DFT results

- LiPb2IrO6 [R3]: r2SCAN meta-GGA states at Fermi level with spin-orbit coupling 0.38 per eV per atom